AgCu3I4 (space group P-43m), interstitial H
functional: the study of a defect (r2SCAN, against HSE06's band edges)
defect formation energy (DFE) with EF at the center of the band gap, under defect-favoring growth conditions: 1.36 eV